First-principles data

We ran DFT (PBEsol) on the Ga_i^{0} defect in CuPt-ordered Ga2AsSb [#160] (28-atom cell, from the pure elements) (remark: doubtful: it includes the strain energy of another functional's geometry) and found that its formation energy is 1.48 eV.
When the (100) surface of Ca2CuO2Cl2 [I4/mmm] (9.6 Å film) is calculated with DFT (r2SCAN) (remark: doubtful: it includes the strain energy of another functional's geometry), the surface energy is 0.94 J/m².